crystal  space group  functional  remark  net moment [μB/atom]
cubic Y4PdZn intermetallic  F-43m  r2SCAN  -  0.0
orthorhombic Mg6Pt intermetallic  Cmcm  r2SCAN  -  0.0
orthorhombic YbMgGe (ytterbium magnesium germanide)  Pnma  r2SCAN  -  0.0
orthorhombic CsTbBeSe3 (cesium terbium beryllium selenide)  Cmcm  r2SCAN  4f moments left out  0.0